Calculated properties

r2SCAN+rVV10 gives WCl5 on Si(100)-(2×1) with each dimer atom capped by a single Cl (coverage 0.85 per nm², intact) a shortest adsorbate-surface W(ads)···Cl(surf) contact (non-bonded) of 4.04 angstrom and a largest change in W–Cl bond distance upon adsorption of 0.005 angstrom.